Computed values

r²SCAN+U predicts that OsMnCa<sub>2</sub>O<sub>6</sub> (#14) has a total magnetic moment per atom of 0.00 μB/atom.
r2SCAN meta-GGA predicts that W<sub>2</sub>InYN<sub>6</sub> (#60) has a crystallographic density D<sub>x</sub> of 7.36 g/cm^3, an E<sub>hull</sub> (compound itself excluded from the hull) of 51 meV atom⁻¹ and a cohesive energy of 5.84 eV per atom.
HSE06 fit to orders, Monte Carlo gives MoLaO<sub>3</sub> (#62) (transition: Néel) a T_N from exchange constants fitted to HSE06 energies of spin configurations of 396 K.
r²SCAN+rVV10 gives HfCrO<sub>5</sub> (#58) a total magnetic moment per atom of 0.00 μB/atom.
r²SCAN+rVV10 gives the (001) surface of Cd<sub>3</sub>Na<sub>2</sub>S<sub>6</sub> (#115) a surface energy σ of 0.15 J m⁻².
r²SCAN+U predicts that DyCrGeO5 (Pbam) has a ΔE<sub>f</sub> of -2.79 eV per atom.
r2SCAN meta-GGA predicts that SnFe<sub>2</sub>CdNa<sub>4</sub>O<sub>8</sub> (#12) has a shear modulus G of 63 GPa and a modulus of elasticity in tension of 159 GPa.
r²SCAN+rVV10 gives BiMg<sub>3</sub> (#139) (ISPIN = 1) a crystallographic density D<sub>x</sub> of 4.90 g/cm^3, a cohesive energy of 2.09 eV per atom and a DOS at E<sub>F</sub> of 0.357 per eV per atom.
r2SCAN meta-GGA gives the (010) surface of FeSi (#14) a surface energy σ of 1.95 J m⁻².
r2SCAN meta-GGA predicts that Mo<sub>3</sub>Zr<sub>2</sub>Si<sub>4</sub> (#62) has a total magnetic moment per atom of 0.00 μB/atom.
r²SCAN+rVV10 gives the (116) surface of chalcopyrite ZnGeSb2 (I-42d) a surface energy σ of 0.70 J m⁻².
r2SCAN meta-GGA predicts that Ti2FeB6 (P6/mmm) has a calculated band gap of 0.00 eV.